Calculated properties

Q: What does HSE give for Bi₂GeSe₄ in R3̄m?
A: The theoretical minimum direct band gap is 0.86 eV and the theoretical electronic band gap E_g with SOC included is 0.32 eV.

Q: What does HSE give for FeAsSe in P21/c?
A: The theoretical band gap is 1.14 eV.
Experimentally, FeAsSe (P21/c) has a band gap of 0.6 eV (arsenopyrite type, ceramic, thermal gap, from data at 600-900 K, resistivity versus temperature).

Task: estimate the r²SCAN result for ThNiGe2 in Cmcm.
Answer: elastic shear modulus 63 GPa and modulus of elasticity in tension 162 GPa

Task: estimate the r²SCAN result for TcSc₂₃Y₈O₄₈ in P2.
Answer: elastic shear modulus 77 GPa and modulus of elasticity in tension 202 GPa

Task: estimate the r²SCAN result for the (010) surface of CaPdIn2 in Cmcm (remark: on (010), nearest to Ca and In).
Answer: H₂ dissociation barrier relative to the adsorbed molecule at the r2SCAN level 0.45 eV, r2SCAN activation energy for H₂ dissociation from the gas phase 0.371 eV and r2SCAN saddle-point energy for H₂ dissociation 0.37 eV

Task: estimate the r²SCAN+rVV10 result for Sn₂Sr₄Se₉ in Pbam.
Answer: total magnetic moment per atom 0.00 μB/atom

Task: estimate the r²SCAN result for RhDyH₂ in P4/mmm.
Answer: elastic shear modulus 42 GPa and modulus of elasticity in tension 113 GPa

Q: What does r²SCAN give for the neutral V_Cu defect in AlGaCu₂Se₂S₂ in C2?
A: The M_tot(with vacancy) − M_tot(pristine) is 0.00 μ_B.

Q: What does r²SCAN+U give for Mo₁₂VIn₁₁O₄₈ in Cmmm?
A: The compression modulus is 210 GPa.

Task: estimate the r²SCAN result for the (110) surface of A15 Mo3Si in Pm-3n.
Answer: work function 4.58 eV

Task: estimate the r²SCAN result for titanite-type AlCaSiO₄F.
Answer: compression modulus 140 GPa

Q: What does r²SCAN give for Rh₄La₂Sb₃ in Cmce?
A: The compression modulus is 124 GPa.

Q: What does r²SCAN give for ErPtSi in Pnma?
A: The volume is 18.1 Å³/atom.

Task: estimate the r²SCAN result for NbTi₂Si in Cmcm (remark: −3.06 eV on another face).
Answer: r²SCAN ΔE_ads(F) -2.619 eV

Q: What does r²SCAN give for the (103) surface of CaAl4 in I4/mmm?
A: The surface energy γ is 0.82 J/m^2.

Q: What does r²SCAN give for NbTlTeO₆ in Ima2?
A: The compression modulus is 107 GPa.

Q: What does HSE give for Ti₄Sr₃RaO₁₂ in P4/mmm?
A: The theoretical band gap is 3.27 eV.

Task: estimate the r²SCAN result for the (001) surface plane of SnCaLi₂O₄ in I4̄2m (remark: may be polar).
Answer: surface energy γ 1.90 J/m^2

Q: What does r²SCAN give for half-Heusler SnPdTi?
A: The mass per unit volume is 7.70 g/cm^3, the energy relative to the most stable decomposition products is -105 meV/atom and the E_coh per atom is 4.63 eV/atom.

Q: What does HSE give for ZnCu₂SiSeS₃ in Cm?
A: The theoretical band gap is 2.27 eV.

Q: What does r²SCAN give for shandite-type Pb₂Pd₃Se₂?
A: The volume is 21.7 Å³/atom.

Task: estimate the HSE result for In₂ZnCu₂S₅ in C222₁.
Answer: theoretical minimum direct band gap 1.45 eV and theoretical electronic band gap E_g with SOC included 1.45 eV

Task: estimate the r²SCAN result for the (001) surface plane of Hf₃Ge₂ in P4/mbm (slab: large).
Answer: r²SCAN ΔE_ads(H) -1.18 eV

Q: What does r²SCAN give for the (210) surface plane of VNbP in Pnma (remark: on (210), O next to Nb, H to Nb and V)?
A: The E_ads(dissociated H₂O, adjacent fragments, r2SCAN) is -2.01 eV.